DFT results

HISS predicts that a two-dimensional structure of CoC$_4$N$_2$H$_4$Cl$_2$ [Cmmm, no. 65] (1 monolayer) has an ionization potential (IP) of 6.9 eV.

DFT (r2SCAN) predicts that a (100) slab of indium monophosphide [P4$_2$/mnm, no. 136] (slab thickness = 14.3 Å) has an ionization potential (IP) of 5.5 eV. In experiments on InP (F-43m), the ionisation energy is 5.65 eV ((100) face, cleaned and annealed surface, UV photoemission).